Computed values

half-Heusler ZrCoBi by MACE-MPA-0 (machine-learned potential) => lowest optical phonon at the zone centre (negative if imaginary) 182.3 cm⁻¹
corundum-type indium sesquioxide, under biaxial strain of +2% in the (0001) plane by DFT (PBE) => strain normal to the (0001) plane -1.927 %
CsRbSn₂Cl₆ (space group P4/mmm, no. 123), at the lattice parameters of CsRbSn₂Br₆ by HSE06@PBE => calculated band gap 2.22 eV
AsGaB2N4 (space group Pm) by DFT-LDA => density of states within about 0.2 eV of the Fermi level 0.031 states/eV per atom
CsBaClBr₂ (space group P4/mmm, no. 123) by DFT (PBEsol) => calculated smallest direct gap 4.213 eV
Cd₄SSe₂Te (space group P3m1, no. 156) by PET-OMat-S (machine-learned potential) (remark: without LO-TO splitting) => top optical phonon 257 cm⁻¹
Co₂NiGaN (space group P4/mmm, no. 123) by PET-OMat-S (machine-learned potential) => energy of formation -0.16 eV per atom
TiSiO₄ (titanium orthosilicate) (space group P2, no. 3), under uniaxial strain of +1.5% in the [001] direction by DFT (PBEsol) => longest distance from O to its first shell of neighbours 1.810 Å, mean transverse strain -0.104 %